Simulation summary

surface reaction CH2CHCH(CH2)O* + O* ⟶ CH2CCH(CH2)O* + OH* on the Rh(100) slab by harmonic transition-state theory on rev-vdW-DF2 (remark: this method missed its lab check on barriers) => base-10 logarithm of the per-site forward rate constant in s⁻¹ at 200 °C and unit coverages 0.7, base-10 logarithm of the per-site forward rate constant in s⁻¹ at 300 °C and unit coverages 2.8, base-10 logarithm of the per-site forward rate constant in s⁻¹ at 400 °C and unit coverages 4.3, log10 of the backward rate constant in site⁻¹ s⁻¹ at 300 °C and unit coverages 3.9
breakup of surface-bound Ir(CH2CHCH2)(CO)3 into adsorbed Ir(CO)3 and CH2CHCH2 fragments on the (111) face of iridium already carrying 5.6 CO per square nanometer, cell cross-section 1.61 nm^2 by harmonic transition-state theory on optB88-vdW//rev-vdW-DF2 (remark: the same calculation in rev-vdW-DF2 missed its lab check on clean surfaces' barriers; a bond is so stretched that an adsorbate may be little more than its pieces; a ligand is bound by another atom than usual; an adsorbed state may be short-lived; the barrier may be far too high, as the path may not begin at the reactant's lowest pose; may be too fast, as any rise to the separated fragments isn't counted) => log10(k_f/s⁻¹) at 200 °C 1.1, log10(k_f/s⁻¹) at 300 °C 3.2, log10(k_f/s⁻¹) at 400 °C 4.7